DFT results

NpB2C [R-3m], neutral C vacancy, 24-atom cell | r²SCAN | electronic DOS in a window of about ±0.4 eV centered on the Fermi energy 0.522 states/eV per atom | spin polarization around the Fermi energy 56.86 % | M_tot per cell 19.18 μ_B | largest atomic spin magnetic moment 3.339 μ_B
In5Sn3 [P4/mmm], Ag substituting for In (site 1 of 3), 1 in 20 | r²SCAN+SOC (remark: doubtful) | electronic DOS in a window of about ±0.4 eV centered on the Fermi energy 0.439 states/eV per atom
In4CuPt2 [R-3m, no. 166], Ag_Pt, 1 of 8 replaced | DFT-LDA | electronic DOS in a window of about ±0.4 eV centered on the Fermi energy 0.434 states/eV per atom
Au3Mn2 [Fmmm, no. 69] | WC | electronic DOS in a window of about ±0.4 eV centered on the Fermi energy 0.475 states/eV per atom | largest atomic spin magnetic moment 3.840 μ_B
HfTa2TiSe8 [Cm] | mBEEF | electronic DOS in a window of about ±0.4 eV centered on the Fermi energy 0.385 states/eV per atom
BiAm [R-3m, no. 166], Pb_Bi, 1 of 14 replaced | DFT-LDA | electronic DOS in a window of about ±0.4 eV centered on the Fermi energy 2.258 states/eV per atom | M_tot per cell 0.000 μ_B | largest atomic spin magnetic moment 6.254 μ_B
GaNi2Y2 [Immm, no. 71] | r²SCAN+rVV10 | electronic DOS in a window of about ±0.4 eV centered on the Fermi energy 0.699 states/eV per atom
VNb3S6 [P6322, no. 182], Mn_V, 1 of 4 replaced | vdW-DF2 | electronic DOS in a window of about ±0.4 eV centered on the Fermi energy 0.221 states/eV per atom | spin polarization around the Fermi energy 53.84 % | M_tot per cell 10.21 μ_B | largest atomic spin magnetic moment 3.607 μ_B